C9H14N2O2S2 in P-1
functional: HSE06
calculated direct gap Eg^dir: 3.62 eV
calculated energy gap including spin-orbit interaction: 3.60 eV

ordered Mn2Se2.5S0.5 in C2/m
functional: r2SCAN
elastic modulus c11: 100 GPa
elastic modulus c12: 29.7 GPa
elastic modulus c13: 29.0 GPa
elastic modulus c22: 114 GPa
elastic modulus c23: 30.6 GPa
elastic modulus c33: 67.7 GPa

Ag2AuTe5 in C2/m
functional: r²SCAN+rVV10
elastic modulus c44: 12.3 GPa
elastic modulus c55: 13.9 GPa
elastic modulus c66: 11.9 GPa
elastic modulus c15: -2.3 GPa
elastic modulus c25: -1.3 GPa
elastic modulus c35: -2.1 GPa

Ba2SrZn3F12 in R-3m
functional: r2SCAN
closest Zn–F contact distance: 2.01 angstrom
closest Ba–F contact distance: 2.50 angstrom
closest Sr–F contact distance: 2.58 angstrom

HoCuSb2 in P4/nmm
functional: r2SCAN
real dielectric function ε1(633 nm): 5.2
imaginary part of the dielectric function at 633 nm: 17

La2Pd6Ga in P-3m1
functional: r2SCAN
Drude plasma energy ħΩ_p: 3.89 eV
root mean square (RMS) electron velocity on the Fermi surface: 6.68 ×10⁵ m/s
λ × ρ0: 22.1 ×10⁻¹⁶ Ω m²
smallest principal plasma frequency: 3.36 eV
maximum Drude plasma frequency: 4.77 eV
product of resistivity and electron mean free path along the most favourable axis: 14.8 ×10⁻¹⁶ Ω m²

LaMg2MnH8 in P-3m1
functional: r2SCAN
electron DOS effective mass: 1.2 mₑ
effective conduction band density of states (300 K): 3.2e+19 cm^-3
energy separation to the next conduction band: 0.00 eV
effective hole mass: 2.8 mₑ
density of states effective mass of holes: 9.2 mₑ
effective density of states for holes at T = 300 K: 7e+20 cm^-3

PbAc2I2 in R-3m
functional: r²SCAN+rVV10
Vzz(Pb): 1.52 ×10²¹ V/m²
quadrupole asymmetry parameter for lead: 0.00
Vzz(Ac): 4.25 ×10²¹ V/m²
quadrupole asymmetry parameter for actinium: 0.00
Vzz(I): -3.71 ×10²¹ V/m²
quadrupole asymmetry parameter for iodine: 0.00

ordered InSn0.5Ge0.5P2 in Fmm2
functional: r2SCAN
volume per atom: 24 A^3/atom

LaAsS in Pnma
functional: r2SCAN
hole effective mass along a: 0.21 mₑ
effective hole mass parallel to b: 0.70 mₑ
hole effective mass along [001]: 16 mₑ

HfTaCo in Ima2
functional: r2SCAN
Drude plasma energy ħΩ_p: 2.58 eV
root mean square (RMS) electron velocity on the Fermi surface: 2.12 ×10⁵ m/s
λ × ρ0: 17.7 ×10⁻¹⁶ Ω m²
smallest principal plasma frequency: 2.20 eV
maximum Drude plasma frequency: 2.81 eV
product of resistivity and electron mean free path along the most favourable axis: 14.9 ×10⁻¹⁶ Ω m²

RbNbOBr4 in C2
functional: r²SCAN+rVV10
density of states effective mass of holes: 17 mₑ
effective density of states for holes at T = 300 K: 1.8e+21 cm^-3
energy spacing of the two uppermost valence bands: 0.00 eV

Ag3Zn2In in Pmmn
functional: r2SCAN
avg. Bader charge (Ag): -0.20 e
avg. Bader charge (Zn): 0.16 e
avg. Bader charge (In): 0.27 e

PdC10N2H8Br2Cl2 in P-1
functional: r²SCAN+rVV10
mh* (18° from b*): 46 mₑ

Zr6O in P-31c
functional: r2SCAN
ρλ along the worst axis: 52.7 ×10⁻¹⁶ Ω m²

Ra4CaMn2MoO12 in R3m
functional: r²SCAN+U
net magnetic moment μ: 0.0 μB/atom

SrPdNpS3 in P21/m
functional: r2SCAN
volume per atom: 24 A^3/atom

Au3GeP7 in P2_1/m
functional: r2SCAN
Vzz(Ge): -3.79 ×10²¹ V/m²
quadrupole asymmetry parameter for germanium: 0.73
size of the Ge NMR quadrupolar coupling CQ: 18.0 MHz
highest NQR transition frequency for Ge: 2.86 MHz

In8Ga2Bi in C2/m
functional: r2SCAN
width of the hyperbolic frequency range: 0.00 eV
average interband dielectric loss factor ε″ over the 800–2500 nm band: 99

barium selenite in P2_1/m
functional: r²SCAN shifted to the HSE06 gap
index of refraction at 589 nm for light polarized 17° from the c-axis: 1.76
nb(589 nm): 1.88
principal refractive index at 589 nm (34° from a): 1.90

Rb2GaWF6 in Fm-3m
functional: r²SCAN+U
closest W–F contact distance: 2.07 angstrom
closest Ga–F contact distance: 2.44 angstrom
closest Rb–F contact distance: 3.20 angstrom

BaMg2RhIn in P4/mmm
functional: r2SCAN
real dielectric function ε1(633 nm): 9.6
imaginary part of the dielectric function at 633 nm: 11

CsRbThCl6 in P-31c
functional: HSE06
calculated direct gap Eg^dir: 6.67 eV
calculated energy gap including spin-orbit interaction: 6.60 eV
calculated lowest direct bandgap including spin-orbit interaction: 6.64 eV

strontium lutetium oxide in Pnma
functional: r2SCAN
linear pressure coefficient of Eg: -12.9 meV/GPa
calculated slope of Eg versus the natural logarithm of volume: 1.72 eV
calculated change in the smallest direct energy gap per unit volumetric strain: 1.72 eV
inverse volume compressibility: 134 GPa

La2Cd2SbPO2 in P4mm
functional: r2SCAN
closest La–O contact distance: 2.41 angstrom
closest Cd–P contact distance: 2.70 angstrom
closest Cd–Sb contact distance: 2.89 angstrom

Ba5RhAu2 in C2/c
functional: r2SCAN
Ba 5p orbital occupancy per atom: 6.0
occupied Ba 5p band center relative to the Fermi level: -14.18 eV
Rh 4d orbital occupancy per atom: 9.1
occupied Rh 4d band center relative to the Fermi level: -1.73 eV
Au 5d orbital occupancy per atom: 9.9
occupied Au 5d band center relative to the Fermi level: -4.57 eV

YTi2Ga2 in I4/mmm
functional: r2SCAN
interband contribution to ε2 at 3 eV: 12
interband contribution to ε2 at 5 eV: 6.9

NaTlMg2Cl8 in P2/m
functional: r²SCAN shifted to the HSE06 gap
direct absorption edge (α = 1 μm⁻¹): 3.03 eV
calculated energy difference ΔE (absorption onset minus band gap): 0.13 eV
direct absorption edge (α = 10 μm⁻¹): 3.25 eV
linear absorption coefficient (direct transitions, 589 nm): 0.00 per μm
maximum theoretical PV efficiency for a 0.5-micrometer-thick absorber (direct absorption only): 4.0 %

ThCoGeN in P4/nmm
functional: r2SCAN
formation energy from the elements: -1.0 eV/atom

ordered K0.5Na2.5P in Immm
functional: r²SCAN+rVV10
electron DOS effective mass: 0.13 mₑ
effective conduction band density of states (300 K): 1.2e+18 cm^-3
energy separation to the next conduction band: 1.00 eV
effective hole mass: 1.1 mₑ
density of states effective mass of holes: 3.4 mₑ
effective density of states for holes at T = 300 K: 1.6e+20 cm^-3

Y4PdAl in C2/c
functional: r2SCAN
avg. Bader charge (Y): 1.16 e
avg. Bader charge (Pd): -2.16 e
avg. Bader charge (Al): -2.48 e

Bi6NpO12 in R-3
functional: r2SCAN
formation energy from the elements: -1.7 eV/atom